Q: What does rVV10 give for Al replacing Pb (Al_Pb) in β-PbO (substituted fraction x = 1/16)?
A: The lattice constant a is 5.876 Å, the lattice constant b is 5.461 Å, the lattice constant c is 4.881 Å, the mean distance from the doped site to its 4 nearest neighbours is 1.817 Å and the change in volume per atom is -1.995 %.

Q: What does GGA-PBE give for As substituting for Ge (site 1 of 5) in SiGe (Imm2) (10% As)?
A: The lattice constant a is 3.964 Å, the lattice constant b is 3.966 Å, the lattice constant c is 28.00 Å, the mean distance from the doped site to its 4 nearest neighbours is 2.521 Å and the change in volume per atom is 0.229 %.

Q: What does GGA-PBEsol give for Si replacing Sb (Si_Sb) in InAl₃Sb₂As₂ (C2) (substituted fraction x = 1/8)?
A: The lattice constant a is 13.33 Å, the lattice constant b is 5.978 Å, the lattice constant c is 5.977 Å, the mean distance from the doped site to its 4 nearest neighbours is 2.485 Å and the change in volume per atom is -1.437 %.

Q: What does GGA-PBE give for Ga substituting for In in zinc-blende InSb (F-43m) (1 in 16)?
A: The lattice constant a is 6.613 Å, the mean distance from the doped site to its 4 nearest neighbours is 2.729 Å and the change in volume per atom is -1.214 %.